First-principles data

1. (111) alpha′-Ag3In surface, 4.9 Å thin film: PBE mean nearest-neighbour distance 2.991 Å, vertical distance between the film's topmost and bottommost nuclei 2.854 Å, minimum interatomic distance 2.987 Å
2. NaCl-type LaSb: MACE-MPA-0 (machine-learned potential) formation energy per atom -1.28 eV per atom [measured: formation enthalpy = -70.8 kcal/mol (NaCl type)]